Computed values

- MgNiSn (P4/nmm): r2SCAN meta-GGA average volume per atom 18.4 Å^3/atom
- Sc5NiRu4 (P4/mmm): r2SCAN meta-GGA average volume per atom 16.1 Å^3/atom
- triclinic InPuBr5 (P-1, triclinic): r2SCAN+rVV10 average volume per atom 33.6 Å^3/atom
- orthorhombic LaSn2Se4 (Cmcm, orthorhombic): r2SCAN+rVV10 average volume per atom 27.4 Å^3/atom